Simulation summary

crystal	system	method	remark	quadrupole coupling C_Q of ¹⁷O [MHz]	field-gradient asymmetry η
amorphous In-Ga mixed oxide with a molar In-to-Ga ratio of 1:2	O atom (of a hydroxyl; neighbours Ga at 1.92 Å (which has 5 O), In at 2.10 Å (5 O); H at 0.971 Å; 0.97 Å from the defect) at interstitial H (charge +1; as a hydroxyl; nearest metals Ga at 2.4 Å, In at 2.6 Å, Ga at 3.1 Å, Ga at 3.2 Å and In at 3.2 Å)	LAK on r²SCAN geometries	such values missed their lab check; a learned potential made the glass; includes a lasting rearrangement of the glass	7.53	0.62